With r2SCAN, we obtain for Ag2AlGaSTe3 (P1) an electron effective mass m* of 0.14 m₀.

With PBEsol, we obtain for YNbO<sub>4</sub> (No. 13) an electron effective mass m* of 1.83 m₀.

With SG4, we obtain for a two-dimensional (2D) nanosheet of InGeTe<sub>3</sub> (No. 162) (1 layer) (remark: doubtful) an electron effective mass m* of 0.11 m₀.

With r2SCAN+D3(BJ), we obtain for a two-dimensional (2D) nanosheet of AgNCO (No. 11) (3 layers) an electron effective mass m* of 1.40 m₀.

Calculations on SiGe3S4Se4 (P1) with LDA yield an electron effective mass m* of 1.01 m₀.

Calculations on Zn<sub>3</sub>SiGe<sub>2</sub>C<sub>3</sub>S<sub>3</sub> (No. 157) with LDA yield an electron effective mass m* of 0.35 m₀.

Calculations on Cs2KI3 (P-3m1) with HSE12s yield an electron effective mass m* of 0.35 m₀.

With PBEsol, we obtain for Cs<sub>2</sub>AsF<sub>5</sub> (No. 107) an electron effective mass m* of 1.88 m₀.

With TASK, we obtain for a sheet of VTe2H (R3m) (3 layers) an electron effective mass m* of 0.58 m₀.

Calculations on Y2ScIn3Se6 (C2/m) with HISS (remark: doubtful) yield an electron effective mass m* of 0.86 m₀.

Calculations on Ca2C3 (Pnnm) with GLLB-SC (remark: doubtful) yield an electron effective mass m* of 0.73 m₀.

Calculations on a sheet of GdSI (Pmmn) (1 layer) with r2SCAN+D3(BJ) yield an electron effective mass m* of 5.55 m₀.

With PBEsol, we obtain for K4Ca4AsP3 (I4mm) an electron effective mass m* of 0.28 m₀.

Calculations on LaLuTa<sub>2</sub>N<sub>4</sub>O<sub>2</sub> (No. 42) with PBEsol yield an electron effective mass m* of 0.43 m₀.

With r2SCAN+D3(BJ), we obtain for a two-dimensional (2D) nanosheet of MgCd<sub>2</sub>Cl<sub>6</sub> (No. 12) (2 layers) an electron effective mass m* of 0.46 m₀.

With SCAN+rVV10, we obtain for K<sub>2</sub>Ag<sub>2</sub>ZrTe<sub>4</sub> (No. 21) an electron effective mass m* of 0.56 m₀.